DFT (r2SCAN) run on Ba2Pt3AuGe4 [P-4m2] finished: nearest-neighbour Pt–Ge distance = 2.57 Å, nearest-neighbour Au–Ge distance = 2.63 Å, nearest-neighbour Ba–Ge distance = 3.39 Å
DFT (r2SCAN) run on LaMg4Cu [P-62m] finished: shear modulus μ = 19.3 GPa, E-modulus = 50.8 GPa, Poisson ratio (ν) = 0.31, density = 3.57 g/cm3, bulk modulus = 45.2 GPa, universal elastic anisotropy index = 3.1
DFT (r2SCAN) run on Na2MnSn2S6 [C2/m] finished: splitting between the top valence band and the next same-spin band = 0.16 eV
r2SCAN+rVV10 run on Cs3CrSe2S2 [Fmm2] finished: saturation magnetisation μ_0M_s = 0.040 T, DOS spin polarization at E_F = 100 %